Simulation summary

Crystal; Symmetry; Case; Method; Remark; Result
AuAl2; Fm-3m; Ar migration by the interstitial mechanism, on the way Ar takes a site of Al and pushes that atom out, at the highest saddle for diffusion in three dimensions, Ar next to 2 Au and 4 Al, host Al displaced off the lattice sites; r²SCAN; -; "smallest ħω of the three localized Ar modes in a rigid host lattice 9 meV; Ar vibrational energy ħω (middle of three modes, frozen host lattice) 14 meV; highest of the three localised-mode energies of argon (frozen host) 37 meV"
4H-SiC; P63mc; Cl on C's site next to interstitial F, on the hexagonal site of C, net spin 1 μB at charge +1 and 0 μB at charge 0; HISS; such values missed their lab check; "vertical emission energy for recombination of a conduction band electron with the defect in charge state +1 0.38 eV; E_opt (vertical), electron photoionization to the conduction band from charge 0 1.28 eV; vertical photoluminescence energy for hole capture at charge 0 2.40 eV; vertical hole photoionization energy of the defect in charge state +1 3.30 eV"
transition state of the gas-phase ligand exchange MoO2(acac)2 + Al(CH3)2Cl → MoO2(acac)Cl + Al(acac)(CH3)2; -; "singlet path; acac: acetylacetonate"; ωB97X-D3(BJ); -; "absolute frequency of the imaginary mode 55 cm-1; net Hirshfeld charge on the first reactant moiety 0.21 e"
Ge dangling bond (backed by two Si and one Ge) with added OH near the interface of SiO2 on relaxed Si0.25Ge0.75(001); -; 0.9 Å into the Si0.25Ge0.75 from interface 1; HSE06; "one site in one model; the passivant also bonds to other atoms; its rebonding leaves an atom further out short of a bond; this method missed its lab check"; Fermi-contact term A_iso for Ge-73, atom of highest spin density, q = +1 -94.7 MHz
bare monoclinic HfO2(-111); -; "band of the symmetric Si-Cl stretch of Cl bonded to Si (mixed with the Si-Cl stretch of Cl bonded to Hf and Si; one mode per cell) at the reacting site after the step SiCl4 → SiCl3* + Cl*, 1.3 nm² cell"; PBEsol; "not checked against measurements; the product may have lower forms"; I_IR per cell (E ⊥ surface) 21 km/mol
aluminum nitride; P63mc; Cr replacing Al at an edge-type threading dislocation with an a-type Burgers vector, Burgers vector 1/3⟨11-20⟩, line along [0001], glide plane (1-100), core structure: 4 ring, one defect per 10.0 Å of line; r²SCAN; "this method missed its lab check in Si; the clean core has a lower form, which was corrected for"; "defect–dislocation interaction energy at defect charge q = 0, with attraction counted as positive 2.03 eV; defect–dislocation interaction energy at defect charge q = +1, with attraction counted as positive 0.77 eV; defect–dislocation interaction energy at defect charge q = -1, with attraction counted as positive 2.56 eV"
clean Si(100)-p(2×2) with buckled dimers; -; one impact of a neutral 75 eV Ar atom, incident along the normal, on a line that passes 1.79 Å from Si at the top and 0.84 Å from Si 1.4 Å below the top, slab at 0 K; PBEsol on r²SCAN geometries; "not checked against measurements; the slab is thin for this impact; not converged with the k-mesh; one trajectory, not a mean"; net impact-induced energy change after slab relaxation, counting departed species at rest and taking the unimpacted slab plus free projectile as zero 9.69 eV
alpha-gallium nitride; -; Zn–vacancy defect pair (Zn_Ga–V_N), net spin 0 μB at charge +2 and 1 μB at charge +1; r²SCAN; "one charge is never the lowest (negative U); such barriers missed their lab check, and real ones can be far lower"; "Marcus-theory energy barrier to electron capture, initial charge +2 0.38 eV; classical hole capture barrier at charge +1 from the configuration coordinate diagram 0.06 eV; activation barrier for capture of a hole at charge +1, Marcus model 0.06 eV"